Simulation summary

## unsupported (110) nanosheet comprising 7 cationic layers of c-ZrO2 (Fm-3m), symmetry-restricted, without adsorbates
HSE06 on r2SCAN+rVV10 geometries results
remark: not checked against measurements; keeps its phase only while its symmetry is held; the k-mesh can miss a band edge
E_vac − E_VBM averaged over both surfaces: 5.79 eV
average electron affinity (EA) of the top and bottom surfaces: 1.35 eV
calculated bandgap energy (counting any surface states): 4.44 eV

## a free-standing (111) film of 5 cation layers cut from polar orthorhombic (Pca21) Hf0.5Zr0.5O2, polar axis c, Hf and Zr in alternate planes, 1×2 cell, with 1 × (F⁻ added on the positive face and O replaced by F on the negative face) per 91 Å² cell
one-shot HSE06 on r2SCAN+rVV10 orbitals and geometries results
remark: not checked against measurements; the k-mesh can miss a band edge
IE (positive polar face): 7.28 eV
ionisation energy at the polarisation's negative face: 7.86 eV
P+ surface electron affinity: 2.47 eV
P− surface electron affinity: 3.04 eV
calculated bandgap energy (counting any surface states): 4.81 eV

## a free-standing (111) film of 5 cation layers cut from polar orthorhombic (Pca21) HfO2, polar axis c, with 2 × (O replaced by 2 F) on each face per 45 Å² cell
one-shot HSE06 on r2SCAN+rVV10 orbitals and geometries results
remark: this method missed its lab check; it may have no barrier to the lower form; only metastable; the k-mesh can miss a band edge
ionization energy from the bulk VBM at the positive polar surface: 8.99 eV
E_vac − E_VBM(bulk) at the negative polar surface: 10.64 eV